Computed values

## Ni2ZrTe2 (space group P-3m1, #164)
DFT-PBE results
ρ: 6.52 g cm⁻³
ΔE vs. competing phases: 43 meV per atom
atomization energy per atom: 4.61 eV atom⁻¹
electronic density of states at the Fermi level N(EF): 0.33 per eV per atom